[r2SCAN meta-GGA] ScCu2 (space group I4/mmm): DOS near EF (about ±0.2 eV) = 0.353 states/eV per atom, mean Fermi speed = 5.391 10⁵ m/s
[DFT (PBE)] FeCoPtNi (space group Pmmm), [010] axis strained uniaxially by +2%: DOS near EF (about ±0.2 eV) = 0.678 states/eV per atom, mean Fermi speed = 3.567 10⁵ m/s, spin polarization near the Fermi level = -41.88 %, maximum local spin moment = 2.848 μB
[GFN1-xTB (tight binding)] GeSi7 (space group R3): DOS near EF (about ±0.2 eV) = 0.117 states/eV per atom
[optB88-vdW] cupric sulfide (CuS) (space group P42/mmc), [100] axis strained uniaxially by +0.8%: DOS near EF (about ±0.2 eV) = 0.407 states/eV per atom, mean Fermi speed = 5.965 10⁵ m/s, strain energy = 0.293 meV atom⁻¹, uniaxial stress (tension positive) = 0.661 GPa
[WC] CSi2 (space group I-4m2): DOS near EF (about ±0.2 eV) = 0.214 states/eV per atom
[DFT-LDA] molybdenum ditelluride (MoTe2), 2D slab, uniaxially strained by +3% along a shortest lattice vector (remark: doubtful): DOS near EF (about ±0.2 eV) = 0.176 states/eV per atom
[SCAN] dhcp elemental silver, initial structure: P63/mmc: DOS near EF (about ±0.2 eV) = 0.264 states/eV per atom, mean Fermi speed = 14.13 10⁵ m/s
[PW91] rock-salt zirconium mononitride (space group Fm-3m): DOS near EF (about ±0.2 eV) = 0.329 states/eV per atom, mean Fermi speed = 10.28 10⁵ m/s